First-principles data

Formula  Symmetry  Functional  Result
Mg₂ScTaN₄  No. 10  r2SCAN  C11 384 GPa; C12 89.9 GPa; C13 80.7 GPa; C22 478 GPa; C23 76.9 GPa; C33 466 GPa
Pb8Ti8O23  Pm  r2SCAN+U  C44 76.1 GPa; C55 33.1 GPa; C66 71.3 GPa; C15 -53.5 GPa; C25 -16.9 GPa; C35 -46.8 GPa
CaLaCoNbO₆  No. 7  r2SCAN+U  C44 88.1 GPa; C55 72.5 GPa; C66 56.0 GPa; C15 1.5 GPa; C25 -3.6 GPa; C35 3.0 GPa
Ag3PO4  C2/c  r2SCAN  C11 80.5 GPa; C12 71.8 GPa; C13 76.2 GPa; C22 111 GPa; C23 92.7 GPa; C33 130 GPa
(O₂)Sb(Cl₂)F₆  No. 2  r2SCAN+rVV10  C11 23.2 GPa; C12 12.2 GPa; C13 10.4 GPa; C22 24.3 GPa; C23 15.4 GPa; C33 15.7 GPa
ScCoNiGa  No. 216  r2SCAN  C11 213 GPa; C12 99.0 GPa; C44 93.0 GPa
RbBaTaS4  Pnma  r2SCAN+rVV10  C44 2.9 GPa; C55 16.9 GPa; C66 15.6 GPa
V₄W₃Mo₄  No. 12  r2SCAN  C11 378 GPa; C12 184 GPa; C13 216 GPa; C22 382 GPa; C23 206 GPa; C33 360 GPa
C₂₀H₁₀F₂N₂O₂  No. 2  r2SCAN+rVV10  C45 -5.3 GPa; C46 0.6 GPa; C56 -0.2 GPa
SrHfSb₂  No. 166  r2SCAN+rVV10  C11 102 GPa; C12 28.5 GPa; C13 43.5 GPa; C33 95.1 GPa; C44 50.5 GPa; C14 21.7 GPa
AuTeCl₇  No. 2  r2SCAN+rVV10  C45 1.8 GPa; C46 -1.1 GPa; C56 -1.4 GPa
Ca₃Co₂Si₄O₁₄  No. 8  r2SCAN+U  C46 12.6 GPa
Ti₄SiC₂Sb  No. 187  r2SCAN  C11 264 GPa; C12 100 GPa; C13 102 GPa; C33 294 GPa; C44 118 GPa
Li₃MnO₄  No. 31  r2SCAN+U  C11 119 GPa; C12 54.2 GPa; C13 46.6 GPa; C22 120 GPa; C23 44.5 GPa; C33 107 GPa
RbAlS3  Cc  r2SCAN+rVV10  C46 -5.5 GPa
Ba₂Cu₂O₅  No. 33  r2SCAN  C44 14.7 GPa; C55 35.0 GPa; C66 14.5 GPa
AgGe2AsS6  C2/c  r2SCAN  C11 62.9 GPa; C12 15.5 GPa; C13 23.1 GPa; C22 45.7 GPa; C23 23.7 GPa; C33 77.7 GPa
BaTe₂  No. 62  r2SCAN+rVV10  C11 60.6 GPa; C12 31.3 GPa; C13 20.7 GPa; C22 65.8 GPa; C23 19.8 GPa; C33 64.6 GPa
BaAg₂SiSeS₃  No. 1  r2SCAN  C11 68.4 GPa; C12 33.7 GPa; C13 31.9 GPa; C22 64.3 GPa; C23 33.1 GPa; C33 82.0 GPa
BaAl2P2  P21/c  r2SCAN  C44 45.0 GPa; C55 39.5 GPa; C66 30.0 GPa; C15 -17.2 GPa; C25 6.9 GPa; C35 -5.6 GPa
Sr₃Au₂Ge₂  No. 12  r2SCAN  C46 3.0 GPa
Pb₂SiS₄  No. 14  r2SCAN  C11 31.3 GPa; C12 6.8 GPa; C13 16.4 GPa; C22 36.1 GPa; C23 9.7 GPa; C33 44.5 GPa
Co6Al5Si  Cmmm  r2SCAN  C44 153 GPa; C55 152 GPa; C66 81.7 GPa
Ba₆Rh₂PdAu  No. 146  r2SCAN  C15 -0.6 GPa
Sr₂Ag₂ZrS₅  No. 12  r2SCAN  C46 -2.0 GPa
SrCuF₄  No. 36  r2SCAN  C11 151 GPa; C12 66.2 GPa; C13 67.2 GPa; C22 92.6 GPa; C23 51.0 GPa; C33 84.5 GPa
CsCuZrSe₃  No. 63  r2SCAN+rVV10  C11 95.7 GPa; C12 19.4 GPa; C13 14.5 GPa; C22 50.7 GPa; C23 20.5 GPa; C33 123 GPa
Co₇Ni  No. 225  r2SCAN  C11 267 GPa; C12 183 GPa; C44 153 GPa
K₄P₂O₆·4H₂O  No. 9  r2SCAN  C44 21.3 GPa; C55 10.5 GPa; C66 14.2 GPa; C15 5.5 GPa; C25 2.2 GPa; C35 -1.5 GPa
Ti6TaBi  Amm2  r2SCAN  C44 73.3 GPa; C55 19.2 GPa; C66 60.3 GPa
Nb2C  Pnma  r2SCAN  C11 440 GPa; C12 135 GPa; C13 150 GPa; C22 454 GPa; C23 123 GPa; C33 433 GPa
BaSrAg2  Fm-3m  r2SCAN  C11 45.9 GPa; C12 19.2 GPa; C44 13.2 GPa